DFT results

Task: estimate the r2SCAN meta-GGA result for LiBr·H2O [No. 51].
Answer: electronic dielectric constant 2.82

Q: What does r2SCAN meta-GGA give for RbB2F7 [No. 113]?
A: The electronic dielectric constant is 1.82.

Q: What does r2SCAN meta-GGA give for TaOCl3 [No. 136]?
A: The electronic dielectric constant is 3.53, the min. optical phonon freq. is 20 cm⁻¹, the highest Γ-point phonon frequency including LO–TO splitting is 814 cm⁻¹, the highest principal index of refraction is 2.02 and the largest principal Born effective charge of Ta is 9.67 e.

Task: estimate the DFT (PBEsol) result for tetragonal BaO2 [No. 139].
Answer: electronic dielectric constant 3.67, lowest optical phonon frequency at Γ 161 cm⁻¹ and highest Γ-point phonon frequency including LO–TO splitting 916 cm⁻¹

Q: What does r2SCAN meta-GGA give for Tl2InBr2Cl [No. 164]?
A: The electronic dielectric constant is 5.98.

Task: estimate the r2SCAN meta-GGA result for KThP3O10 [No. 19].
Answer: electronic dielectric constant 2.74, lowest optical phonon frequency at Γ 47 cm⁻¹ and highest Γ-point phonon frequency including LO–TO splitting 1267 cm⁻¹

Q: What does r2SCAN meta-GGA give for SD-Li2PO2N?
A: The electronic dielectric constant is 2.85, the lowest optical phonon frequency at Γ is 203 cm⁻¹, the highest Γ-point phonon frequency including LO–TO splitting is 1188 cm⁻¹ and the average frequency ω_avg of the polar lattice vibrations is 466 cm⁻¹.

Task: estimate the HSE06 hybrid DFT result for CaCuP [P63/mmc].
Answer: electronic dielectric constant 9.94, lowest optical phonon frequency at Γ 102 cm⁻¹ and highest Γ-point phonon frequency including LO–TO splitting 330 cm⁻¹